Simulation summary

* MnCo5Ga2 in #123: r²SCAN with spin-orbit coupling in second variation r2SCAN m_orb at the site with the largest local moment 0.011 Bohr magnetons
* CdGa2GeN4 in I-42m: HSE06 hybrid DFT calculated minimum direct band gap 2.44 eV, calculated energy gap including spin-orbit interaction 2.43 eV